At the DFT (r2SCAN) level, HfMn2Co9 (R-3m) shows a Hf local moment of -0.38 μB and a Mn local moment of 3.78 μB.
According to r²SCAN+rVV10, K2UPu2Se6 (C2/m) has a U local moment of 2.04 μB and a Pu local moment of 4.81 μB.
At the DFT (r2SCAN) level, La2YFe9 (R-3m) shows a La local moment of -0.43 μB and an Y local moment of -0.36 μB.
At the DFT (r2SCAN) level, ZrNbMn2 (P4/mmm) shows a Zr local moment of -0.67 μB, a Nb local moment of -1.04 μB and a Mn local moment of 3.21 μB.
According to r²SCAN+U, NaSrTiF6 (P212121) has a Ti local moment of 0.71 μB.
According to r²SCAN+rVV10, C10H18Cl4CoN2O2 (P-1) has a Co local moment of 2.48 μB.
At the DFT (r2SCAN) level, V3PtB4 (Pmmm) shows a Pt local moment of 0.19 μB.
At the r²SCAN+U level, Ca2ScMoO6 (P21/c) shows a Mo local moment of 0.53 μB.
According to DFT (r2SCAN), Eu2Sc2Ge2O (I4/mmm) has a Eu local moment of 6.72 μB and a Ge local moment of -0.07 μB.
At the DFT (r2SCAN) level, TiMnCoSn (F-43m) shows a Ti local moment of -0.81 μB, a Mn local moment of 3.41 μB and a Co local moment of 1.63 μB.
At the DFT (r2SCAN) level, LiCePa2Se4 (P2/m) shows a Ce local moment of -1.01 μB.
According to DFT (r2SCAN), Ni14PtAl (Amm2) has a Pt local moment of 0.20 μB and an Al local moment of -0.03 μB.
At the DFT (r2SCAN) level, Ni12CuAl3 (P4/mmm) shows a Cu local moment of 0.07 μB.
At the DFT (r2SCAN) level, Li2LaPuF8 (I-4) shows a Pu local moment of 4.46 μB.
At the DFT (r2SCAN) level, BaSr2CaZn (P4/mmm) shows a Ba local moment of 0.15 μB and a Zn local moment of -0.15 μB.
At the DFT (r2SCAN) level, NaPuMoO4(SeO4) (I-4) shows a Pu local moment of 4.43 μB.
According to DFT (r2SCAN), Ce3CBi (Pm-3m) has a Ce local moment of 0.86 μB, a C local moment of -0.11 μB and a Bi local moment of -0.04 μB.
At the DFT (r2SCAN) level, CoPdCu (P4/nmm) shows a Co local moment of 2.15 μB and a Pd local moment of 0.13 μB.
At the r²SCAN+rVV10 level, K2AcPuSe4 (P2/m) shows a Pu local moment of 4.85 μB.
According to r²SCAN+rVV10, Sr8PtGa2 (C2/m) has a Ga local moment of 0.07 μB.
At the DFT (r2SCAN) level, NaLaEuH6 (P3) shows a Eu local moment of 6.61 μB.
According to DFT (r2SCAN), Eu2MgReO6 (P21/c) has a Eu local moment of 6.42 μB and a Re local moment of 0.86 μB.
According to r²SCAN+U, CdInPuCl6 (P-31c) has a Pu local moment of 4.73 μB.
At the DFT (r2SCAN) level, Sc2CoNi (Fm-3m) shows a Sc local moment of -0.18 μB, a Co local moment of 1.38 μB and a Ni local moment of 0.58 μB.